Formula  Space group  Functional  Remark  Formation energy per atom [eV/atom]
Sr2HfH8  C2/m  optB88-vdW  doubtful: it includes the strain energy of another functional's geometry  -0.42